formula; system; theory; remark; result
H-covered Pd(111) at a coverage of 5.1 H atoms/nm², starting from the clean surface; reaction H(g) → H(surface), 0.79 nm² cell; r2SCAN+rVV10; "this method missed its lab check; its electronic state is in doubt; r2SCAN+rVV10's magnetism here may be an artefact"; mean reaction energy (from zero up to this coverage) -2.97 eV
surface obtained from clean α-Al2O3(0001) by exchanging 2.9 O/nm² for 2 Br apiece; reaction O(surface) + Br2(g) → 2 Br(surface) + 1/2 O2(g), 1.37 nm² cell; RPBE//r2SCAN+rVV10; "not checked against measurements; a rebuilt layer, which a real surface needn't reach"; mean reaction energy (from zero up to this coverage) -0.13 eV
clean InP(110) surface after uptake of 4.1 Cl atoms/nm²; reaction HCl(g) → Cl(surface) + 1/2 H2(g), 1.47 nm² cell; RPBE//r2SCAN+rVV10; "r2SCAN+rVV10 missed its lab check on metals; a rebuilt layer, which a real surface needn't reach"; mean reaction energy (from zero up to this coverage) -0.68 eV
1L MoS2, adsorbed oxygen at an areal density of 11.5 atoms/nm²; reaction 1/2 O2(g) → O(surface), 1.40 nm² cell; r2SCAN+rVV10; "not checked against measurements; a rebuilt layer, which a real surface needn't reach"; "mean reaction energy (from zero up to this coverage) -1.23 eV; mean reaction energy (from 8.6 per nm² up to this coverage) -1.32 eV"
hydroxyl-terminated monoclinic-phase HfO2(001) carrying 7.6 bridging OH groups per nm², after 5.7 OH groups per nm² were each replaced by one Br; reaction OH(surface) + HBr(g) → Br(surface) + H2O(g), 1.05 nm² cell; rev-vdW-DF2//r2SCAN+rVV10; not checked against measurements; "mean reaction energy (from zero up to this coverage) 0.09 eV; mean reaction energy (from 3.8 per nm² up to this coverage) 0.28 eV"
N-covered Ni(100) at a coverage of 1.0 N atoms/nm², starting from the clean surface; reaction 1/2 N2(g) → N(surface), 0.96 nm² cell; rev-vdW-DF2//r2SCAN+rVV10; "r2SCAN+rVV10 missed its lab check; its electronic state is in doubt"; mean reaction energy (from zero up to this coverage) -1.09 eV
(10-10)-oriented wurtzite ZnO with 0.7 HF/nm² adsorbed on a previously adsorbate-free surface; reaction HF(g) → HF(surface, split or whole), 1.34 nm² cell; HSE06//r2SCAN+rVV10; not checked against measurements; mean reaction energy (from zero up to this coverage) -1.33 eV
clean AlN(10-10) surface after uptake of 2.2 Cl atoms/nm²; reaction 1/2 Cl2(g) → Cl(surface), 0.93 nm² cell; r2SCAN+rVV10; not checked against measurements; mean reaction energy (from zero up to this coverage) -1.87 eV